LiNbO2 (space group P63/mmc) was studied in DFT-r2SCAN, where its density equals 5.75 g/cm³, its energy above competing phases equals -116 meV/atom and its cohesive energy equals 6.03 eV/atom.

Within DFT-r2SCAN, rhombohedral Al2C3Cr5 (space group R-3m) is found to have a volume of 11 Å³ per atom.

Within DFT-r2SCAN, monoclinic Mg3S2Se (space group Cc) is found to have a bulk modulus of 56 GPa.

LaAsTe3 (space group Pna21) was studied in DFT-HSE06, where its calculated least direct gap equals 1.28 eV.

Sr2AsI (space group R-3m) was studied in diffusion Monte Carlo on cohesion (with LDA's fixed nodes), where its cohesive energy by diffusion Monte Carlo equals 3.64 eV per atom.

rhombohedral Be3Mo (space group R-3m) was studied in DFT-r2SCAN, where its bulk modulus equals 184 GPa.

tetragonal Ga4Sb2SnTe (space group I-42m) was studied in DFT-HSE06, where its volume equals 29 Å³ per atom.

orthorhombic CoO6Pt3 (space group Cmmm) was studied in r2SCAN+U, where its shear modulus equals 81 GPa and its Young's modulus equals 217 GPa.

Ca5Si3F (space group I4/mcm) was studied in DFT-r2SCAN, where its bulk modulus equals 49 GPa.

Within DFT-r2SCAN, the tetragonal Au2Pd7Ta3 (001) surface (space group I4/mmm) (different surface termination) is found to have a surface energy of 2.0 J/m².

Within DFT-HSE06, trigonal O14Pb3TeV2Zn3 (space group P321) is found to have a calculated band gap of 4.3 eV. As measured, it has a band gap of 3.68 eV (trigonal).

Within DFT-r2SCAN, the (20-21) surface of 6H-BaTcO3 (space group P63/mmc) (remark: may be polar) is found to have a surface energy of 1.4 J/m².

Within DFT-r2SCAN, SrCu2Ga (space group R-3m) is found to have a shear modulus of 28 GPa and a Young's modulus of 73 GPa.

τ-B6Ni21Sc2 was studied in DFT-r2SCAN, where its formation energy equals -0.4 eV per atom.

Within DFT-r2SCAN, tetragonal Mg4SSe2Te (space group I-42m) is found to have a volume of 27 Å³ per atom.

wurtzite zinc telluride was studied in the RPA on a second structure type (on r2SCAN's orbitals), where its relative energy of the rock-salt form by the RPA equals 328 meV per atom.

tetragonal BeLiP (space group P4/nmm) was studied in diffusion Monte Carlo on cohesion (with LDA's fixed nodes, against r2SCAN), where its correction by diffusion Monte Carlo to the cohesive energy equals -0.16 eV per atom.

Within r2SCAN+rVV10, Na3BeH5 (space group I4/mcm) is found to have a net magnetic moment of 0.0 μB per atom.

Within r2SCAN+U, orthorhombic Nd2NiO4 (space group Cmce) is found to have a bulk modulus of 154 GPa.

Within DFT-r2SCAN, cubic C4HfTa3 (space group Pm-3m) is found to have a density of 14.02 g/cm³, an energy above competing phases of 11 meV/atom, a cohesive energy of 8.39 eV/atom and a states at Fermi level of 0.27 per eV per atom.

rhombohedral AlN2Zr (space group R-3m) was studied in DFT-r2SCAN, where its shear modulus equals 159 GPa and its Young's modulus equals 396 GPa.

Within spin-polarised G₀W₀@HSE06, AgVAs2S6 (space group P1) is found to have a margin from the conduction edge up to the lowest empty d level by G0W0 from HSE06 of 0.00 eV.

monoclinic LiSe2Sn (space group Cm) was studied in G₀W₀@r2SCAN, where its calculated excess of the least direct gap over the band gap by G0W0, before the exciton equals 0.14 eV.

Within HSE06+D3, wurtzite CdSe (space group P63mc) is found to have a calculated least direct gap of 1.64 eV and a density of 5.73 g/cm³. When CdSe (P63mc) is measured, the band gap is 1.74 eV (α, 298 K) and the density is 5.67 g/cm³ (hexagonal).

Within DFT-r2SCAN, tetragonal Ba3Bi2O6 (space group I4/mmm) is found to have a volume of 19 Å³ per atom.

Within DFT-r2SCAN, cubic F6K2NaY is found to have a density of 3.04 g/cm³, an energy above competing phases of 50 meV/atom and a cohesive energy of 4.77 eV/atom.

cubic BSc3Sn (space group Pm-3m) was studied in r2SCAN+rVV10, where its formation energy equals -0.7 eV per atom.

Within DFT-HSE06, tetragonal AgIn2SbTe2 (space group I-4m2) is found to have a calculated band gap of 0.5 eV.

Within DFT-r2SCAN, cubic Gd2Ti2O7 (gadolinium titanate) (space group Fd-3m) is found to have a largest atomic moment of 6.82 μB, a magnetisation of 0.00 T and a lead of parallel spins over the best other order of -3 meV per magnetic atom. Experimentally, Gd2Ti2O7 (Fd-3m) has an ordered moment of 1.9 μB (pyrochlore, for Gd, 0.25 K, less ordered Gd sublattice (1/4 of sites), 4-k model, neutron diffraction).

Within r2SCAN with spin-orbit coupling, by independent particles and with the shift to HSE06's gap, where absorption reaches 1 per μm, tetragonal Ba4Bi2O (space group I4/mmm) (gap: HSE06, wavelength: 589, thickness: 500) is found to have a photon energy at which absorption reaches 1 per μm with spin-orbit coupling of 0.63 eV.

orthorhombic Na2O2 (sodium peroxide) (space group Immm) was studied in DFT-r2SCAN, where its formation energy equals -1.2 eV per atom. In the lab, Na2O2 (P-62m) shows a formation enthalpy of -510.9 kJ/mol (298 K).

Within DFT-r2SCAN, the tetragonal CuHf2Pt3 (110) surface (space group P4mm) is found to have a work function of 4.4 eV.